Na2LiAg2F5 (Imm2), at 6 GPa by PBE -> a-axis lattice constant 3.085 Å, lattice constant b 4.686 Å, length of lattice vector c 16.92 Å, ρ 4.937 g/cm^3, mean nearest-neighbour distance 2.208 Å, shortest F–neighbor distance in the first coordination shell 1.973 Å
Ge2Ga2Te5 (P-3m1), +1.2% biaxial strain in the (0001) plane by r2SCAN+rVV10 -> a-axis lattice constant 4.139 Å, length of lattice vector c 16.49 Å, ρ 6.261 g/cm^3, mean nearest-neighbour distance 2.825 Å, shortest Te–neighbor distance in the first coordination shell 2.729 Å, distance from tellurium to the furthest atom in its first coordination sphere 3.080 Å